DFT results

Crystal, Symmetry, Case, Method, Remark, Result
Y3AgZn2(101) slab, P4/mmm, film thickness 10.1 Å, MS-B86bl, doubtful: it includes the strain energy of another functional's geometry, surface formation energy 1.32 J m-2
CaHgSn, -, "(10-10) film, ~8 Å thick, outermost Hg replaced by Ag", HSE06 hybrid DFT, -, density of states within about 0.2 eV of the Fermi energy 0.391 states/eV per atom